First-principles data

When ordered Sr0.5Ca0.5O [I4_1/amd] is calculated with r2SCAN, the volume per atom is 16 Å³ per atom. When CuV3 [Cmmm] is calculated with HSEsol, the DOS within ~0.2 eV of E_F is 0.624 states/eV per atom and the average electron speed at the Fermi level is 4.459 10⁵ m/s.